Calculated properties

We ran r2SCAN+rVV10 with HSE06 band edges on Al at the Sn position (Al_{Sn}) in wurtz-kesterite Ag2CdSnS4 (under the most favorable growth conditions for the defect) (remark: further charges may be stable) and found that its formation energy (charge +1, Fermi level at VBM) is 1.50 eV and its formation energy (charge -1, Fermi level at VBM) is 1.21 eV.

We ran r2SCAN+rVV10 with HSE06 band edges on a vacancy on the Se sublattice (V_{Se}) in MgZnSe2 [No. 26] (2a (0, 0.17, 0.38), allowed μ_i giving the lowest defect ΔH_f) and found that its formation energy with the Fermi level at midgap is 2.25 eV.

We ran r2SCAN+rVV10 on C7H9N2NaO6 [No. 2] and found that its distance between the nearest oxygen and hydrogen atoms is 0.98 angstrom, its distance between the nearest nitrogen and hydrogen atoms is 1.02 angstrom, its distance between the nearest carbon and hydrogen atoms is 1.08 angstrom, its distance between the nearest oxygen and nitrogen atoms is 1.23 angstrom, its distance between the nearest carbon and oxygen atoms is 1.26 angstrom and its distance between the nearest carbon and nitrogen atoms is 1.37 angstrom.

When actinium chloride(12-30) [No. 176] (Cl-terminated, with Cl, Ac and 2 Cl beneath, from the bulk band edges) is calculated with r2SCAN+rVV10, the electron affinity χ is 2.61 eV.